crystal  space group  functional  bulk modulus [GPa]  measured
Y₃Si₂I  No. 164  GGA-PBEsol  50  -
AlIn₃Ga₂Sb₆  No. 1  PET-OMAD-S (machine-learned potential)  45  -
SnGe₂O₆  No. 5  MACE-MPA-0 (machine-learned potential)  26  -
GeSiO₄  No. 4  SevenNet-0 (machine-learned potential)  14  -
3C-SiC  F-43m  GGA-PBE  213  bulk modulus 224 GPa (β (cubic))
SrCa₃  No. 221  GGA-PBE  15  -
Ga₄P₂SbAs  No. 82  GGA-PBEsol  71  -
Al₃Ga₃AsP₅  No. 8  PET-MAD-S 1.6 (machine-learned potential)  77  -